DFT results

r²SCAN+rVV10 gives CdZnInSbTe$_2$ in Cm, No. 8 a volume of 32.5 Å³/atom.
anisotropic Eliashberg theory in r²SCAN gives Ti4NbN4 in I4/m (spin-orbit: if heavy) a superconducting temperature by anisotropic Eliashberg theory in r2SCAN, with any correction for spin-orbit coupling of 3.2 K.